First-principles data

crystal	system	theory	remark	result
reaction Ru(Me-amd)2(CO)2* → Ru(Me-amd)(CO)2* + Me-amd* on Ru(10-15) precovered with 23.6 B per nm²	1.69 nm² cell, Me-amd: N,N'-dimethylacetamidinate	harmonic transition-state theory on optB88-vdW//rev-vdW-DF2	the same calculation in rev-vdW-DF2 missed its lab check on clean surfaces' barriers; the search may have missed a lower arrangement of the layer; the barrier may be too low, as DFT didn't follow the whole path	log10(k$_f$/s⁻¹) at 200 °C -1.5; log10(k$_f$/s⁻¹) at 300 °C 1.0; log10(k$_f$/s⁻¹) at 400 °C 2.8; log10 of the reverse rate coefficient in s⁻¹ per surface site at 300 °C, for unit coverages of the reacting species -31.7; log10 γ at 300 °C, γ = reaction probability per gas-surface collision 0.0
amorphous In-Zn-O with In:Zn = 2:1	Zn atom (bonded to 4 O at 1.94 to 2.00 Å), quenched structure 7, no defects	LAK on r2SCAN geometries	such values missed their lab check; a learned potential made the glass; the sign means little, as η is near 1	electric quadrupole interaction constant C_Q(⁶⁷Zn) 16.3 MHz